Calculated properties

We ran r2SCAN on HSE06 geometries on the (Hf_Zr + La_Zr) complex in baddeleyite (ZrO₂) (charge 0, spin 1/2, about C1 symmetry, nucleus: Zr with 7 O at 2.04 to 2.25 Å, 3.19 Å from the atom with the most spin) (remark: a lower, rearranged state exists; the isotropic part is numerically unsure by about 3 MHz; the isotropic part lacks core polarization; in a test radical the isotropic part was over 25% off the all-electron value) and found that its ⁹¹Zr isotropic hyperfine coupling constant is 4.49 MHz.
We ran DD-PBE0 on HSE06 geometries on the (La_Zr + Y_Zr) complex in Hf1 O4 Zr1 (Pc) (polar orthorhombic phase, Hf and Zr in alternate (001) planes, charge -1, spin 1/2, about C1 symmetry, nucleus: Zr with 7 O at 2.05 to 2.21 Å, 3.11 Å from the atom with the most spin) (remark: this charge is never the stable one; the isotropic part is numerically unsure by about 3 MHz; the isotropic part lacks core polarization) and found that its ⁹¹Zr isotropic hyperfine coupling constant is 4.41 MHz.
We ran r2SCAN on HSE06 geometries on the (Ca_Hf + Zr_Hf) complex in m-HfO₂ (charge -1, spin 1/2, about C1 symmetry, nucleus: Zr with 7 O at 1.95 to 2.30 Å, part of the defect, 3.83 Å from the atom with the most spin) (remark: this charge is never the stable one; the isotropic part is numerically unsure by about 3 MHz; the isotropic part lacks core polarization; in a test radical the isotropic part was over 25% off the all-electron value) and found that its ⁹¹Zr isotropic hyperfine coupling constant is 0.21 MHz.